We ran HISS on Ba3FeSn2O9 [P-3m1] and found that its density of states within about 0.4 eV of the Fermi level is 0.078 states/eV per atom, its spin polarisation near the Fermi level is 99.93 % and its largest spin moment on one atom is 3.909 μB.

When Cu2CdSiSe2Te2 [P1] is calculated with HSE06, the calculated band gap is 1.4 eV.